DFT results

SevenNet-l3i5 (machine-learned potential) predicts that KLiTe in P4/nmm (under biaxial strain of +1% in the (001) plane) has a min. optical phonon freq. at Γ (imag. as negative) of 60.28 cm-1.